At the strained cells' levels (r2SCAN, without spin-orbit coupling) level, Ag₂MgSiSe₄ (No. 82) shows an electrons' deformation potential of 4.6 eV.

According to r2SCAN+rVV10, Tb₆DyTe₈ (terbium dysprosium telluride) (No. 225) has a volume of 30.6 Å³ per atom.